Computed values

Crystal; Space group; System; Functional; Result
Ga2AsSb; P-4m2, tetragonal; biaxially strained by +2.25% in the (001) plane; PBEsol; "E_strained − E_unstrained 6.815 meV atom⁻¹; ⟨σ∥⟩ (tension positive) 1.902 GPa"
CsAlSeS; Ama2, orthorhombic; +1% [001] uniaxial strain, lateral dimensions fixed; TM; "E_strained − E_unstrained 0.135 meV atom⁻¹; uniaxial stress (+ tensile, − compressive) 0.156 GPa"
zinc-blende ZnS; F-43m; +2% uniaxial strain along [110]; Stillinger-Weber (force field); "E_strained − E_unstrained 1.461 meV atom⁻¹; uniaxial stress (+ tensile, − compressive) 1.272 GPa"
GaAl2PAs2; I-4m2, tetragonal; under uniaxial strain of +1% in the [001] direction; vdW-DF3-opt1; "E_strained − E_unstrained 0.535 meV atom⁻¹; uniaxial stress (+ tensile, − compressive) 0.790 GPa"
BaSnF6; R-3m, rhombohedral; under uniaxial strain of +1% in the [11-20] direction; PBEsol; "E_strained − E_unstrained 0.276 meV atom⁻¹; uniaxial stress (+ tensile, − compressive) 0.584 GPa"
Li2Nb2Se3S; P3m1; -1.5% uniaxial strain along [11-20]; PET-OMAD-S+D3(BJ) (machine-learned potential); "E_strained − E_unstrained 1.629 meV atom⁻¹; uniaxial stress (+ tensile, − compressive) -2.159 GPa"
zinc-blende HgTe; -; biaxially strained by +2.4% in the (001) plane; SOGGA; "E_strained − E_unstrained 4.351 meV atom⁻¹; ⟨σ∥⟩ (tension positive) 0.862 GPa"
thortveitite (Sc2Si2O7); C2/m; +1.5% biaxial strain in the (100) plane; LDA; "E_strained − E_unstrained 3.507 meV atom⁻¹; ⟨σ∥⟩ (tension positive) 3.609 GPa"
Pb3SnS4; C2/m, monoclinic; biaxially strained by +1.5% in the (001) plane; SevenNet-l3i5 (machine-learned potential); "E_strained − E_unstrained 3.247 meV atom⁻¹; ⟨σ∥⟩ (tension positive) 1.296 GPa"
HgCd4STe4; R3m, rhombohedral; biaxially strained by +1.6% in the (0001) plane; PBEsol; "E_strained − E_unstrained 3.783 meV atom⁻¹; ⟨σ∥⟩ (tension positive) 1.161 GPa"
Ga3AlP2As2; R3m, rhombohedral; +3% biaxial strain parallel to (11-20), zero out-of-plane strain; r2SCAN; "E_strained − E_unstrained 22.48 meV atom⁻¹; ⟨σ∥⟩ (tension positive) 5.221 GPa"
ZrSnO4; I-4m2; +2.4% biaxial strain in the (001) plane, other dimensions held; PET-OMat-S (machine-learned potential); "E_strained − E_unstrained 17.80 meV atom⁻¹; ⟨σ∥⟩ (tension positive) 7.667 GPa"
kotulskite (PdTe); P63/mmc; +1% biaxial strain in the (0001) plane, other dimensions held; PET-OMat-S (machine-learned potential); "E_strained − E_unstrained 2.882 meV atom⁻¹; ⟨σ∥⟩ (tension positive) 2.058 GPa"
Bi6WO12; R-3, rhombohedral; strained +3% in shear between [1-100] and [11-20]; SevenNet-0 (machine-learned potential); "E_strained − E_unstrained 1.109 meV atom⁻¹; τ 0.733 GPa"
Na2InGaH4; Amm2, orthorhombic; under uniaxial strain of +0.8% in the [001] direction; PBEsol+D3; "E_strained − E_unstrained 0.114 meV atom⁻¹; uniaxial stress (+ tensile, − compressive) 0.286 GPa"
Ga2NAs; P3m1, trigonal; +1% biaxial strain parallel to (0001), zero out-of-plane strain; PET-MAD-S 1.6 (machine-learned potential); "E_strained − E_unstrained 2.285 meV atom⁻¹; ⟨σ∥⟩ (tension positive) 2.139 GPa"